{"compound": "tetragonal Nb3Ni4", "space_group": "I4/mmm, #139", "system": "(110)-plane biaxial strain: -0.75%", "method": "r2SCAN", "volume [Å^3/atom]": 13.7}